DFT results

r²SCAN+rVV10 run on non-polar orthorhombic (Pbcn) HfO2 with Pr on 12.5% of the cation sites and compensating vacancies on 3.12% of the O sites, stress-free, one quasi-random Hf28Pr4O62 cell finished: mean atomic charge of Pr from Bader analysis = 2.22 e, mean atomic charge of Hf from Bader analysis = 2.72 e, mean atomic charge of O from Bader analysis = -1.37 e